Computed values

formula; system; functional; remark; E_seg (referenced to the film center, negative if favorable) [eV per Al]
a free-standing (-111) film of 6 cation layers cut from monoclinic (P21/c) ZrO2; bare, doped with 1 Al for Zr and 1 interstitial H per 44 Å² cell, dopants in the second cation layer; r²SCAN on r²SCAN+rVV10 geometries; the same calculation in r2SCAN+rVV10 missed its lab check; -0.232
unsupported 6-cation-layer HfO2 (101) slab cleaved from the tetragonal P42/nmc phase; indices referred to a 3.6 × 3.6 × 5.2 Å cell, clean surfaces, 2 Al substituting for Hf and 1 O vacancy per 45 Å² surface cell, dopants in the top cation layer; r²SCAN+rVV10; "this method missed its lab check; the doped film is only metastable; the doped film is only metastable with the dopants in the middle"; -0.684